First-principles data

When HfSTe (space group Aem2) (+4.5% shear strain between [001] and [010]) is calculated with r2SCAN+D3(BJ), the DOS within ~0.2 eV of E$_{F}$ is 0.151 states/eV per atom, the elastic strain energy is 7.354 meV/atom and the shearing stress is 1.923 GPa.
We ran LAK on SnPtS$_{4}$ (space group P2/c) and found that its directionally averaged hole effective mass (harmonic mean) is 0.918 m₀.